PBEsol predicts that HfTaNb<sub>2</sub>N<sub>4</sub> (P3m1) (P3m1-ordered, unlike-pair fraction 20%) (remark: doubtful: it includes the strain energy of another functional's geometry) has an E − E(P-6m2 order, 40% unlike pairs) of -4.840 meV/atom.